{"compound": "Zr at the fcc Cu Σ27(115)[1-10] symmetric tilt grain boundary", "system": "one solute per 1.00 nm² of boundary area", "method": "DFT (r2SCAN)", "remark": "this method missed its lab check", "segregation energy at the most stable site, relative to a substitutional site in bulk Cu (negative = favorable segregation) [eV]": -0.92}